Calculated properties

We ran DFT-r2SCAN on Cu₂ZnPbS₄ [Pmn2₁] and found that its cell volume per atom is 21 Å³ per atom. We ran HSE03 on the (001) surface of Pt2Cu5 [C2/c] (17.0 Å film) and found that its computed energy gap is 0.0 eV. When Hg2SnGeAs4 [Fmm2] is calculated with DFT-PBEsol, the computed energy gap is 0.0 eV. We ran vdW-DF-C09 on the (001) surface of IrPTe [P21/c] (9.1 Å film) and found that its computed energy gap is 0.0 eV. When Bi substituting for Ta in TaPd2 [Immm] (1 in 9) is calculated with BEEF-vdW, the DOS near E_F (about ±0.4 eV) is 0.671 states/eV per atom. We ran DFT-PBEsol on CsPb₂Cl₅(100) surface [Immm] (d_slab = 6.5 Å) and found that its surface energy γ is 0.2 J m-2. We ran HSE12 on ordered TaW₀.₇₅Mo₀.₂₅ [Pmmm] and found that its DOS near E_F (about ±0.4 eV) is 0.621 states/eV per atom. We ran DFT-PBEsol on ordered In₀.₈Ga₀.₂As(100) surface [I4̄m2] (d_slab = 6.4 Å) and found that its electron affinity (EA) is 4.6 eV. When TiCo₇Al₈ [Fd3̄m] (distant dopant pair) is calculated with BEEF-vdW (remark: doubtful: it includes the strain energy of another functional's geometry), the pair interaction energy E_int (negative values indicate attraction) is 0.512 eV. When SrMg₂As₂(101̄1) surface [P3̄m1] (d_slab = 13.5 Å) is calculated with DFT-PBEsol, the IP is 3.9 eV. We ran MS-PBEl on Mg₂NiSi(112̄0) surface [P6₃/mmc] (d_slab = 4.1 Å) (remark: doubtful: it includes the strain energy of another functional's geometry) and found that its surface energy γ is 1.1 J m-2. When NbCrMo [Imma] is calculated with DFT-r2SCAN, the DOS near E_F (about ±0.4 eV) is 1.046 states/eV per atom and the energy relative to the composition-weighted average of NbCr₂ and NbMo₂ in their Fd3̄m forms is 28.43 meV atom⁻¹. We ran GAM on Mg₇In₂(0001) surface [P3̄1m] (d_slab = 7.8 Å) and found that its surface energy γ is 0.9 J m-2. We ran PET-OMat-S (machine-learned potential) on ordered Hf₀.₅Zr₂.₅In₂ [P4/mmm] and found that its cell volume per atom is 22 Å³ per atom. We ran DFT-r2SCAN on CaYZn₁₀ [Pmmm] and found that its DOS near E_F (about ±0.4 eV) is 0.296 states/eV per atom. When a sheet of Co2Te2ClBr [Pmm2] (1 layer) is calculated with DFT (LDA), the magnetic moment per atom is 0.0 μB/atom. We ran TM on the Hᵢ× defect in Sc₅Ir₃ [P1̄] (supercell of 32 atoms, under scandium-rich conditions) (remark: doubtful: it includes the strain energy of another functional's geometry) and found that its formation enthalpy is -0.5 eV. When Fe₂PtAu(110) surface [P4/mmm] (d_slab = 7.6 Å) is calculated with DFT (LDA), the magnetic moment per atom is 1.6 μB/atom. We ran rMS-RPBEl on Mo₂RuNi [I4/mmm] and found that its DOS near E_F (about ±0.2 eV) is 0.520 states/eV per atom and its average v_F is 6.362 10⁵ m/s. We ran rev-vdW-DF2 on BaYZn₂Ge₂(112̄0) surface [P3̄m1] (d_slab = 4.2 Å) and found that its vacuum work function is 3.4 eV. We ran DFT-PBEsol on the (100) surface of KNaCdSnS4 [I-4] (7.0 Å film) and found that its computed energy gap is 2.1 eV. When La2FeIn8 [P4/mmm] is calculated with r²SCAN+rVV10 (remark: not the ground state), the DOS near E_F (about ±0.4 eV) is 0.482 states/eV per atom, the spin polarisation near the Fermi level is -13.23 % and the largest single-site spin moment (m_max) is 2.608 Bohr magnetons. We ran MACE-MPA-0 (machine-learned potential) on Zr₈Ga₃Co [P422] and found that its bulk modulus B is 95 GPa. When the Al_V defect in L12 VCo₃ (1 in every 8 substituted) is calculated with DFT-r2SCAN, the substitution energy E_sub is -0.1 eV.